Computed values

Calculations on Zn-on-Hf substitutional defect near the amorphous HfO2/amorphous InGaZnO4 heterointerface (distance to interface 2 = 5.5 Å, in a-HfO2, O coordination number 7) with HSE (remark: one site in one model; this method missed its lab check) yield an isotropic 17O hyperfine splitting constant of the atom bearing the most spin density, in the -1 charge state of -65.0 MHz. Calculations on interstitial O near the interface of amorphous SiO2 on amorphous InGaZnO4 (model 2) (4.0 Å into the amorphous InGaZnO4 from interface 2, bonded to 2 In + 1 Zn at charge +1, bonded to 2 In + 1 Zn at charge -2) with HSE (remark: one site in one model; the defect moves or rebonds away from this site; this method missed its lab check) yield an isotropic 17O hyperfine splitting constant of the atom bearing the most spin density, in the +1 charge state of -54.9 MHz. Calculations on interstitial O near the interface of orthorhombic Hf0.5Zr0.5O2(100) on amorphous SiO2 (1.0 Å into the amorphous SiO2 from interface 2, bonded to 1 O at charge +2, bonded to 1 Hf + 1 Si at charge -2) with HSE (remark: one site in one model; the defect moves or rebonds away from this site; its depth differs with its charge; this method missed its lab check) yield an isotropic 17O hyperfine splitting constant of the atom bearing the most spin density, in the +2 charge state of -41.8 MHz. With HSE, we obtain for interstitial O near the interface of amorphous La2O3 on amorphous SiO2 (1.8 Å into the amorphous La2O3 from interface 1, bonded to 4 La at charge +2, bonded to 4 La at charge -2) (remark: one site in one model; the defect moves or rebonds away from this site; this method missed its lab check) an isotropic 17O hyperfine splitting constant of the atom bearing the most spin density, in the -1 charge state of -75.2 MHz.